When a (11-20)-oriented AlGaN2 surface [P3m1, no. 156] (6.3 Å thick) is calculated with PBEsol, the VBM depth below vacuum is 5.9 eV. We ran RPBE on a chlorine dopant on a boron site in YB2C2 [P4/mbm, no. 127] (1 of 16 replaced) and found that its mean density of states in a window of roughly ±0.4 eV centred on EF is 0.150 states/eV per atom. We ran PBE on a titanium dopant on a tantalum site in lutetium tantalate [P2/c, no. 13] (1 of 4 replaced) and found that its lattice parameter along the a axis is 5.012 angstrom, its lattice parameter b is 5.692 angstrom, its c-axis length is 5.244 angstrom, its average distance from the dopant site to its 6 nearest neighbors is 2.010 angstrom and its per-atom volume change ΔV/V0 is -1.112 %. We ran PBE0+D3(BJ) on the (100) surface of In2O3 [C2/m] (12.9 Å film) and found that its calculated Eg is 3.1 eV. When bulk In2O3 (bixbyite, Ia-3) is measured, the band gap is 2.9 eV (direct). We ran r2SCAN on S substituting for P (site 3 of 5) in In2GaAl2P5 [Cm] (1 in 15) and found that its lattice parameter along the a axis is 6.945 angstrom, its lattice parameter b is 3.993 angstrom, its c-axis length is 16.39 angstrom, its average distance from the dopant site to its 4 nearest neighbors is 2.493 angstrom and its per-atom volume change ΔV/V0 is 0.337 %. When TiZr2HfSO7 [C2, no. 5] is calculated with WC, the V/N is 15 Å³ per atom. When a (10-10)-oriented Cd2MgO3 surface [P-3m1, no. 164] (11.2 Å thick) is calculated with PBE, the mean NN distance is 2.164 angstrom, the distance between the top and bottom atomic planes of the slab is 10.11 angstrom and the shortest interatomic contact is 1.977 angstrom. When N substituting for O (4-fold site) in Sr2HfRuO6 [I4/m] (16.7% N) is calculated with PBEsol, the lattice parameter along the a axis is 5.627 angstrom, the c-axis length is 8.067 angstrom, the average distance from the dopant site to its 2 nearest neighbors is 1.974 angstrom and the per-atom volume change ΔV/V0 is 0.751 %. We ran PBE on hafnium monosilicide [P63/mmc, no. 194] and found that its enthalpy of formation is -0.4 eV atom⁻¹. In experiments on HfSi (Pnma), the formation enthalpy is -142 kJ/mol (298 K). We ran r2SCAN+D4 on zinc-blende indium arsenide [F-43m, no. 216] and found that its maximum phonon frequency at Γ (simulation cell) is 214.5 1/cm. When SnGe2Si5C4 [Pm, no. 6] is calculated with r2SCAN (remark: doubtful: the cell and its end members may not have kept one structure), the ΔE_mix vs. Pm Ge3Si5C4 and Pm Sn3Si5C4 is 11.03 meV/atom. We ran r2SCAN+D3(BJ) on a phosphorus dopant on a sulfur site (site 2 of 3) in TiZrS3Se [P3m1, no. 156] (1 of 12 replaced) and found that its energy of substitution is 2.6 eV. We ran PBEsol on a neutral zinc-on-magnesium antisite defect in Zn2MgSe3 [P3m1, no. 156] (24 atoms per supercell) and found that its calculated largest Eg near the Fermi energy is 1.356 eV and its calculated energy separation between the highest filled and lowest empty states is 1.356 eV. When a (11-20)-oriented NbTaC2 surface [R-3m, no. 166] (4.7 Å thick) is calculated with WC, the mean density of states in a window of roughly ±0.2 eV centred on EF is 0.566 states/eV per atom. When a two-dimensional (2D) nanosheet of MoSeTe is calculated with HSE06@PBE (remark: doubtful), the electron affinity is 3.2 eV. When a (100)-oriented D022 Ni3V surface [I4/mmm, no. 139] (7.0 Å thick) is calculated with r2SCAN, the vacuum work function is 4.8 eV.